Calculated properties

Crystal & System & Functional & Remark & Result \\
\hline
SiHMe3 adsorbed on hydroxylated monoclinic HfO2(001), with 7.6 bridging OH per nm² & molecular adsorbate, areal density 0.95 nm⁻² & r²SCAN+rVV10 & not checked against measurements & adsorption energy (negative if bound) -0.70 eV \\
CH2CH(CH2)NH adsorbed on Al-terminated NiAl(100) & - & RPBE//rev-vdW-DF2 & the same calculation in rev-vdW-DF2 missed its lab check & formation energy (gas-phase references: CH$_{4}$, NH$_{3}$, H$_{2}$) 1.56 eV \\